First-principles data

We ran DFT-r2SCAN on MnCoPd2 in Pmmm and found that its density of states within about 0.2 eV of the Fermi energy is 0.700 states/eV per atom, its mean carrier speed at the Fermi energy is 3.665 10⁵ m/s, its degree of spin polarisation around EF is -61.76 % and its highest spin magnetic moment among all atomic sites is 4.012 Bohr magnetons. When TlGaBi2 in #123 (biaxial ε∥ = +2%, (001) plane) is calculated with optB86b-vdW (remark: doubtful), the density of states within about 0.2 eV of the Fermi energy is 0.437 states/eV per atom and the mean carrier speed at the Fermi energy is 6.071 10⁵ m/s. When Hf3VCN3 in #107 is calculated with DFT (LDA) (remark: doubtful), the density of states within about 0.2 eV of the Fermi energy is 0.445 states/eV per atom. When AuGaSeTe in #156 is calculated with DFT-PBE, the density of states within about 0.2 eV of the Fermi energy is 0.204 states/eV per atom and the mean carrier speed at the Fermi energy is 2.915 10⁵ m/s. When NbV in #221 is calculated with rSCAN, the density of states within about 0.2 eV of the Fermi energy is 1.255 states/eV per atom, the mean carrier speed at the Fermi energy is 4.611 10⁵ m/s and the degree of spin polarisation around EF is -43.49 %. We ran DFT-r2SCAN on TiCoNiSi6 in #156 (remark: doubtful: the average over energy may be far from the value at the Fermi level itself, and can even change the other way) and found that its density of states within about 0.2 eV of the Fermi energy is 0.225 states/eV per atom. When cubic perovskite SrNbO3 in #221 is calculated with DFT-PBEsol, the density of states within about 0.2 eV of the Fermi energy is 0.245 states/eV per atom. We ran DFT-PBEsol on GdPtHgAg in #216 and found that its density of states within about 0.2 eV of the Fermi energy is 0.578 states/eV per atom, its mean carrier speed at the Fermi energy is 6.166 10⁵ m/s, its degree of spin polarisation around EF is -0.68 % and its highest spin magnetic moment among all atomic sites is 6.972 Bohr magnetons. We ran DFT-PBEsol on TbNi2B2C in #139 and found that its density of states within about 0.2 eV of the Fermi energy is 1.399 states/eV per atom, its degree of spin polarisation around EF is -71.39 % and its highest spin magnetic moment among all atomic sites is 5.786 Bohr magnetons. When ZrWN2 in #187 is calculated with DFT-PBEsol, the density of states within about 0.2 eV of the Fermi energy is 0.209 states/eV per atom and the mean carrier speed at the Fermi energy is 2.838 10⁵ m/s. When LuFeTe3 in #221 is calculated with DFT (LDA), the density of states within about 0.2 eV of the Fermi energy is 1.355 states/eV per atom, the degree of spin polarisation around EF is -42.57 % and the highest spin magnetic moment among all atomic sites is 1.414 Bohr magnetons. We ran DFT-PBE on silver indium telluride (AgInTe2) in #160 (biaxial ε∥ = +1.6%, (11-20) plane) and found that its density of states within about 0.2 eV of the Fermi energy is 0.211 states/eV per atom, its mean carrier speed at the Fermi energy is 3.196 10⁵ m/s, its strain energy is 2.399 meV per atom and its average in-plane stress (σxx + σyy)/2 (tensile > 0) is 0.722 GPa. We ran DFT-PBEsol on SnIn2SiO6 in I4/m and found that its density of states within about 0.2 eV of the Fermi energy is 0.280 states/eV per atom. When cubic zirconium monophosphide (P = 7.5 GPa) is calculated with DFT-r2SCAN, the density of states within about 0.2 eV of the Fermi energy is 0.424 states/eV per atom and the mean carrier speed at the Fermi energy is 8.483 10⁵ m/s. We ran DFT-PBE on NaSrSn2O6 in #65 and found that its density of states within about 0.2 eV of the Fermi energy is 0.604 states/eV per atom. We ran LAK on Mn2AlAs in #4 and found that its density of states within about 0.2 eV of the Fermi energy is 0.512 states/eV per atom, its degree of spin polarisation around EF is -14.34 % and its highest spin magnetic moment among all atomic sites is 2.925 Bohr magnetons.